compound; case; theory; remark; net Rh atom uptake per ALD cycle at 100 °C [atoms/nm²]; net Rh atom uptake per ALD cycle at 200 °C [atoms/nm²]; net Rh atom uptake per ALD cycle at 300 °C [atoms/nm²]; net Rh atom uptake per ALD cycle at 400 °C [atoms/nm²]
thermal ALD of Rh on Rh(111) from Rh(EtCp)(chd), then chd; doses: 10 Pa for 2 s then 100 Pa for 10 s, with 5 s purges, chd: 1,3-cyclohexadiene; a mean-field microkinetic model on optB88-vdW//rev-vdW-DF2 (worse than guessing on published processes); "this model missed its lab check; the model has no sink for the precursor's carbon, so any that stays limits growth; no growth of Rh, with solid C favoured; that may be false, as this functional puts deposition too far uphill"; 0.00; 0.00; 0.00; 0.00